Calculated properties

## hexagonal zinc germanium nitride (ZnGeN₂) (P-62m)
r2SCAN results
weighted surface energy of the Wulff shape: 1.40 J/m^2
largest {hkl} Wulff area fraction: 51 %
particle flatness (Wulff model): 1.22
elongation of the equilibrium morphology: 1
formation energy of a 5 nm nanoparticle: -0.013 eV per atom

## cubic Mg₄As₂Te (Fd-3m)
HSE06 results
computed direct gap Eg^dir: 1.87 eV

## trigonal CuRhTe₂ (P-3m1), NSP calculation
r2SCAN+D4 results
average volume per atom: 21.0 A^3/atom

## trigonal PdCu₃Ga₂ (P-3m1)
r2SCAN results
enthalpy of formation: -0.24 eV per atom

## tetragonal La₂Al₂B₉ (I4/mmm)
r2SCAN results
ρ: 4.49 g/cm^3
decomposition energy (negative if stable): 32 meV per atom
crystal binding energy relative to isolated atoms: 5.99 eV per atom
N(EF): 0.20 per eV per atom

## (100)-oriented monoclinic La₆(NH₂)₂As₅ surface (P2₁/c)
r2SCAN results
r2SCAN-calculated adsorption energy E_ads for OH: -2.03 eV
r2SCAN-calculated adsorption energy E_ads for H₂O: -0.54 eV
ΔEad(OH) − ΔEad(H₂O) from DFT with r²SCAN: -1.50 eV

## hexagonal Mg₂InAsTe₂ (P6₃mc)
r2SCAN+rVV10 results
bulk modulus B0: 44 GPa

## orthorhombic Sn₃Sb₂Te₃ (Pmn2₁)
r2SCAN+rVV10 results
ρ: 6.36 g/cm^3
decomposition energy (negative if stable): 14 meV per atom
crystal binding energy relative to isolated atoms: 3.11 eV per atom

## (010)-oriented orthorhombic Rb₃VSe₄ surface (Pnma)
r2SCAN+rVV10 results
surface energy: 0.29 J/m^2

## orthorhombic Fe₂CoNiPt₂ (Fdd2)
r2SCAN results
bulk modulus B0: 206 GPa

## hexagonal Ca₃BiBO₃ (P6₃/mmc)
r2SCAN results
average volume per atom: 18.8 A^3/atom

## triclinic Sc₂GeO₅ (P-1)
r2SCAN results
modulus of rigidity (G): 70 GPa
Young modulus: 179 GPa